[optB86b-vdW] GaSe multilayer of 5 layers with AbbA BccB CaaC AbbA BccB stacking, sites lettered from the bottom, anions in capitals (remark: not checked against measurements; sensitive to the choice of valence shells): interlayer binding energy (per interface) = 18.74 meV/Å²
[rev-vdW-DF2] a 5-layer stack of WSe2 in AbA CaC AcA CaC AbA stacking, sites lettered from the bottom, anions in capitals (remark: not checked against measurements; sensitive to the choice of valence shells): interlayer binding energy (per interface) = 22.78 meV/Å²
[r2SCAN+rVV10] bilayer of MoSiGeN4 (N-Si-N-Mo-N-Ge-N from the bottom) on MoSi2N4 sliding from AbBcBbA BaAcAaB to AbBcBbA CbBaBbC stacking, sites lettered from the bottom, anions in capitals, strained to a common lattice (remark: not checked against measurements): interlayer binding energy (in AbBcBbA BaAcAaB stacking) = 29.44 meV/Å², sliding barrier (out of AbBcBbA BaAcAaB stacking) = 44.50 meV per unit cell, sliding barrier per area (out of AbBcBbA BaAcAaB stacking) = 6.046 meV/Å², sliding barrier (out of AbBcBbA CbBaBbC stacking) = 0.60 meV per unit cell, peak interlayer shear stress (out of AbBcBbA BaAcAaB stacking) = 1263 MPa
[optB86b-vdW] antiparallel bilayer of Bi2Te3 sliding from AbCaB CbAcB to AbCaB AcBaC stacking, sites lettered from the bottom, anions in capitals (remark: not checked against measurements; sensitive to the choice of valence shells): interlayer binding energy = 22.97 meV/Å², sliding barrier = 36.09 meV per unit cell, sliding barrier per area = 2.185 meV/Å², peak interlayer shear stress = 442 MPa
[rev-vdW-DF2] 3L-MoSe2 in the AbA/BcB/CaC configuration, sites lettered from the bottom, anions in capitals (remark: not checked against measurements; sensitive to the choice of valence shells): interlayer binding energy (per interface) = 22.58 meV/Å²
[rev-vdW-DF2] 1L-SnS2 on polar 1L-Al2Se3 (α-In2Se3 type), 1×1 on 1×1 cells, the polar layer strained to fit, the polar layer's dipole away from SnS2, which lies on its sixfold side (remark: not checked against measurements; sensitive to the choice of valence shells): interlayer binding energy = 17.62 meV/Å², interlayer spacing between the facing atomic planes = 3.060 Å
[rev-vdW-DF2] 5-layer MoS2 with AbA BcB CbC BaB AbA stacking, sites lettered from the bottom, anions in capitals (remark: not checked against measurements; this method probably binds layers somewhat too strongly): interlayer binding energy (per interface) = 22.72 meV/Å²
[rev-vdW-DF2] stack of MoSe2, MoSe2 and WSe2 (bottom to top) in AbA CaC BcB stacking, sites lettered from the bottom, anions in capitals, strained to a common lattice (remark: not checked against measurements; sensitive to the choice of valence shells): interlayer binding energy (per interface) = 22.59 meV/Å²
[r2SCAN+rVV10] 4-layer stack of WSi2N4 in AbBcBbA BcCaCcB CaAbAaC BcCaCcB stacking, sites lettered from the bottom, anions in capitals (remark: not checked against measurements): interlayer binding energy (per interface) = 27.65 meV/Å², electrostatic potential step (vacuum above minus below) = 134.3 mV, out-of-plane 2D polarization (positive upward) = 1.189 pC/m
[optB86b-vdW] bilayer of HfSSe (S-Hf-Se from the bottom) on GaSe sliding from AbbA BaC to AbbA CbA stacking, sites lettered from the bottom, anions in capitals, strained to a common lattice (remark: not checked against measurements; sensitive to the choice of valence shells): interlayer binding energy (in AbbA CbA stacking) = 20.18 meV/Å², sliding barrier (out of AbbA CbA stacking) = 20.79 meV per unit cell, sliding barrier per area (out of AbbA CbA stacking) = 1.734 meV/Å², sliding barrier (out of AbbA BaC stacking) = 7.76 meV per unit cell, peak interlayer shear stress (out of AbbA CbA stacking) = 361 MPa
[rev-vdW-DF2] 1L-PtS2 on polar 1L-Al2Te3 (α-In2Se3 type), 2×2 on √3×√3 cells, rotated by 30°, the polar layer strained to fit, the polar layer's dipole away from PtS2, which lies on its sixfold side (remark: not checked against measurements; sensitive to the choice of valence shells): interlayer binding energy = 15.01 meV/Å², interlayer spacing between the facing atomic planes = 3.420 Å
[LDA] bilayer of H-MoSTe (S-Mo-Te from the bottom) on H-MoSTe (Te-Mo-S from the bottom) sliding from AbA BcB to AbA CaC stacking, sites lettered from the bottom, anions in capitals (remark: not checked against measurements; rough, as the gap is nearly or fully closed; the LDA lacks long-range dispersion): interlayer binding energy = 14.53 meV/Å²
[optB86b-vdW] a bilayer of GaSe-type Ga2SSe (S-Ga-Ga-Se from the bottom) on GaSe sliding from AbbA BccB to AbbA CaaC stacking, sites lettered from the bottom, anions in capitals, strained to a common lattice (remark: not checked against measurements; sensitive to the choice of valence shells): interlayer binding energy (in AbbA BccB stacking) = 18.78 meV/Å², sliding barrier (out of AbbA BccB stacking) = 16.23 meV per unit cell, sliding barrier per area (out of AbbA BccB stacking) = 1.349 meV/Å², sliding barrier (out of AbbA CaaC stacking) = 13.57 meV per unit cell, peak interlayer shear stress (out of AbbA BccB stacking) = 310 MPa
[optB86b-vdW] a stack of α-In2Se3-type Ga2Se3 (fourfold side up), α-In2Se3-type Ga2Se3 (fourfold side down) and α-In2Se3-type Ga2Se3 (fourfold side down) (bottom to top) in AcBbA BaAcB AbBcA stacking, sites lettered from the bottom, anions in capitals (remark: not checked against measurements; rough, as the gap is nearly or fully closed; sensitive to the choice of valence shells): interlayer binding energy (per interface) = 19.33 meV/Å²
[rev-vdW-DF2] 5-layer stack of BN in Ab Bc Cb Ba Ac stacking, sites lettered from the bottom, anions in capitals (remark: not checked against measurements; this method probably binds layers somewhat too strongly): interlayer binding energy (per interface) = 21.26 meV/Å²
[rev-vdW-DF2] bilayer of SnSSe (S-Sn-Se from the bottom) on SnSSe (Se-Sn-S from the bottom) sliding from AcB CaB to AcB AbC stacking, sites lettered from the bottom, anions in capitals (remark: not checked against measurements; sensitive to the choice of valence shells): interlayer binding energy = 17.35 meV/Å², sliding barrier = 22.86 meV per unit cell, sliding barrier per area = 1.869 meV/Å², peak interlayer shear stress = 437 MPa
[r2SCAN+rVV10] heterostructure of monolayer PtSe2 on polar monolayer CuBiP2S6, √3×√3 on 1×1 cells, rotated by 30°, the polar layer strained to fit, the polar layer's dipole away from PtSe2, which lies on its side without the Cu (remark: not checked against measurements): interlayer binding energy = 16.18 meV/Å², interlayer spacing between the facing atomic planes = 3.140 Å, electrostatic potential step (vacuum above minus below) = -0.346 V, electron transfer from the polar layer to PtSe2 = 1.56 ×10¹² cm⁻²
[rev-vdW-DF2] 4L GaS (AbbA/CaaC/AccA/CaaC), sites lettered from the bottom, anions in capitals (remark: not checked against measurements; this method probably binds layers somewhat too strongly): interlayer binding energy (per interface) = 15.82 meV/Å²
[rev-vdW-DF2] bilayer of α-In2Se3-type Ga2Te3 (fourfold side up) on α-In2Se3-type Ga2Te3 (fourfold side down) sliding from AbBcA BcAaB to AbBcA CaBbC stacking, sites lettered from the bottom, anions in capitals (remark: not checked against measurements; rough, as the gap is nearly or fully closed; a layer's own planes slip at some shifts, so it may keep its form only by symmetry; sensitive to the choice of valence shells): interlayer binding energy (in AbBcA BcAaB stacking) = 20.99 meV/Å²
[rev-vdW-DF2] 1L-BN on polar 1L-In2Te3 (α-In2Se3 type), √3×√3 on 1×1 cells, rotated by 30°, the polar layer strained to fit, the polar layer's dipole away from BN, which lies on its sixfold side (remark: not checked against measurements; sensitive to the choice of valence shells): interlayer binding energy = 14.18 meV/Å², interlayer spacing between the facing atomic planes = 3.560 Å
[LDA] 5-layer stack of H-MoTe2 in AbA BcB AbA CaC AbA stacking, sites lettered from the bottom, anions in capitals (remark: not checked against measurements; the LDA lacks long-range dispersion): interlayer binding energy (per interface) = 13.63 meV/Å²
[rev-vdW-DF2] ZrSSe/SnSe2 van der Waals bilayer sliding from AbC AcB to AbC BaC stacking, upper ZrSSe layer with Se facing SnSe2, S facing vacuum and Zr in between, sites lettered from the bottom, anions in capitals, strained to a common lattice (remark: not checked against measurements; sensitive to the choice of valence shells): interlayer binding energy (in AbC BaC stacking) = 18.74 meV/Å², sliding barrier (out of AbC BaC stacking) = 20.28 meV per unit cell, sliding barrier per area (out of AbC BaC stacking) = 1.646 meV/Å², sliding barrier (out of AbC AcB stacking) = 8.58 meV per unit cell, peak interlayer shear stress (out of AbC BaC stacking) = 353 MPa
[optB86b-vdW] 1L-PtSe2 on polar 1L-Al2Se3 (α-In2Se3 type), 1×1 on 1×1 cells, the polar layer strained to fit, the polar layer's dipole away from PtSe2, which lies on its sixfold side (remark: not checked against measurements; sensitive to the choice of valence shells): interlayer binding energy = 21.37 meV/Å², interlayer spacing between the facing atomic planes = 3.040 Å
[LDA] antiparallel bilayer of GaSe-type AlSe on ZrS2 sliding from AbC AccA to AbC BaaB stacking, sites lettered from the bottom, anions in capitals, strained to a common lattice (remark: not checked against measurements; the LDA lacks long-range dispersion): interlayer binding energy (in AbC AccA stacking) = 10.85 meV/Å²
[optB86b-vdW] an antiparallel bilayer of CaI2 sliding from AbC AcB to AbC BaC stacking, sites lettered from the bottom, anions in capitals (remark: not checked against measurements; sensitive to the choice of valence shells): interlayer binding energy = 13.72 meV/Å², sliding barrier = 17.17 meV per unit cell, sliding barrier per area = 1.003 meV/Å², peak interlayer shear stress = 199 MPa
[LDA] a bilayer of PtSSe (S-Pt-Se from the bottom) on GaS sliding from AbbA BaC to AbbA CbA stacking, sites lettered from the bottom, anions in capitals, strained to a common lattice (remark: not checked against measurements; the LDA lacks long-range dispersion): interlayer binding energy (in AbbA CbA stacking) = 11.76 meV/Å²
[optB86b-vdW] bilayer Ga2S3 in the α-In2Se3 structure, fourfold sides facing inward, on the sliding path from AcBbA BcCaB to AcBbA CaAbC stacking, sites lettered from the bottom, anions in capitals (remark: not checked against measurements; this method probably binds layers somewhat too strongly): interlayer binding energy = 19.33 meV/Å²
[rev-vdW-DF2] HfSSe (Se-Hf-S from the bottom) on SnS2 bilayer sliding from AbC AbC to AbC BcA stacking, sites lettered from the bottom, anions in capitals, strained to a common lattice (remark: not checked against measurements; sensitive to the choice of valence shells): interlayer binding energy (in AbC AbC stacking) = 18.73 meV/Å², sliding barrier (out of AbC AbC stacking) = 25.95 meV per unit cell, sliding barrier per area (out of AbC AbC stacking) = 2.218 meV/Å², sliding barrier (out of AbC BcA stacking) = 8.68 meV per unit cell, peak interlayer shear stress (out of AbC AbC stacking) = 461 MPa
[LDA] bilayer of GaSe-type GaInS2 (S-In-Ga-S from the bottom) on SnS2 sliding from AbC AccA to AbC BaaB stacking, sites lettered from the bottom, anions in capitals, strained to a common lattice (remark: not checked against measurements; the LDA lacks long-range dispersion): interlayer binding energy (in AbC AccA stacking) = 9.99 meV/Å²
[optB86b-vdW] antiparallel bilayer of H-WTe2 on PtS2 sliding from AbC AcA to AbC BaB stacking, sites lettered from the bottom, anions in capitals, strained to a common lattice (remark: not checked against measurements; sensitive to the choice of valence shells): interlayer binding energy (in AbC AcA stacking) = 25.76 meV/Å², sliding barrier (out of AbC AcA stacking) = 38.11 meV per unit cell, sliding barrier per area (out of AbC AcA stacking) = 3.521 meV/Å², sliding barrier (out of AbC BaB stacking) = 13.99 meV per unit cell, peak interlayer shear stress (out of AbC AcA stacking) = 800 MPa
[rev-vdW-DF2] a 5-layer stack of WS2 in AbA CaC BcB CbC BcB stacking, sites lettered from the bottom, anions in capitals (remark: not checked against measurements; this method probably binds layers somewhat too strongly): interlayer binding energy (per interface) = 22.71 meV/Å²